PBE+U gives Na3LiInVO6 [P1] (remark: doubtful: it includes the strain energy of another functional's geometry) an alloy formation enthalpy from the Cm parent compounds Li4InVO6 and Na4InVO6 of 25.35 meV/atom.